Calculated properties

When Sc2Ni in Fd-3m, cubic is calculated with r2SCAN+rVV10, the enthalpy of formation is -0.34 eV atom⁻¹.
When La2MoO6 in I41/acd is calculated with WC (remark: doubtful: it includes the strain energy of another functional's geometry), the enthalpy of formation is -3.14 eV atom⁻¹.
When Ba4Ca5Se3Te6 in C2, monoclinic is calculated with r2SCAN+D4 (remark: doubtful: it includes the strain energy of another functional's geometry), the enthalpy of formation is -2.05 eV atom⁻¹.
When CuIn3 in P2_1/m, monoclinic is calculated with PBEsol, the enthalpy of formation is 0.03 eV atom⁻¹.
When BeZn2SeTe2 in P3m1, trigonal is calculated with PET-OMAD-S (machine-learned potential), the enthalpy of formation is -0.47 eV atom⁻¹.
When V2Mo3Cr4 in P-3m1, trigonal is calculated with PET-OMat-S (machine-learned potential), the enthalpy of formation is -0.03 eV atom⁻¹.
When Cu2Nb8O21 in C2/m, monoclinic is calculated with r2SCAN, the enthalpy of formation is -2.65 eV atom⁻¹.
We ran TM on Ag2GeSTe2 in Cmc2_1, orthorhombic (remark: doubtful: it includes the strain energy of another functional's geometry) and found that its enthalpy of formation is 0.00 eV atom⁻¹.
We ran r2SCAN+rVV10 on TaSn2PtSe8 in P3m1, trigonal and found that its enthalpy of formation is -0.53 eV atom⁻¹.
When ZnSe in R3m is calculated with LDA (remark: doubtful: it includes the strain energy of another functional's geometry), the enthalpy of formation is -0.64 eV atom⁻¹. Measurements on ZnSe (F-43m) find a formation enthalpy of -163 kJ/mol (298 K).
When Nb5Ru6Pt in Immm, orthorhombic is calculated with r2SCAN, the enthalpy of formation is -0.32 eV atom⁻¹.
We ran PET-OMAD-S (machine-learned potential) on CdZn4S5 in Imm2 and found that its enthalpy of formation is -0.78 eV atom⁻¹.
We ran LDA on 9R-BaSiO3 and found that its enthalpy of formation is -3.37 eV atom⁻¹. In the lab, BaSiO3 (P212121) shows a formation enthalpy of -1597 kJ/mol, or -3.31 eV/atom (298 K).
We ran r2SCAN+rVV10 on HfFeGe in P4/nmm, tetragonal and found that its enthalpy of formation is -0.41 eV atom⁻¹.
We ran r2SCAN+SOC on KZrSe2F in P2_1/m, monoclinic (remark: doubtful: it includes the strain energy of another functional's geometry) and found that its enthalpy of formation is -2.25 eV atom⁻¹.
We ran r2SCAN on V5W3Sn in Imm2, orthorhombic and found that its enthalpy of formation is 0.04 eV atom⁻¹.
We ran optPBE-vdW on Ge3Si3C2 in Pm (remark: doubtful: it includes the strain energy of another functional's geometry) and found that its enthalpy of formation is 0.50 eV atom⁻¹.
We ran PET-OMat-S (machine-learned potential) on Ti4In2C in I41/amd and found that its enthalpy of formation is -0.45 eV atom⁻¹.
When MoWGe2Si2 in Amm2 is calculated with PBEsol, the enthalpy of formation is -0.31 eV atom⁻¹.
When CoPd3Se6 in R-3, rhombohedral is calculated with PBEsol, the enthalpy of formation is -0.31 eV atom⁻¹.
We ran HSE06 on Co2CuAgAl4 in C222, orthorhombic and found that its enthalpy of formation is -0.18 eV atom⁻¹.
When HfTi3Se8 in P1, triclinic is calculated with HSE06, the enthalpy of formation is -1.10 eV atom⁻¹.
When Sr2PdCuAs2 in P-6m2, hexagonal is calculated with LDA (remark: doubtful: it includes the strain energy of another functional's geometry), the enthalpy of formation is -0.91 eV atom⁻¹.
When La2PuB6C3 in R-3m, rhombohedral is calculated with SOGGA (remark: not the ground state), the enthalpy of formation is -0.38 eV atom⁻¹.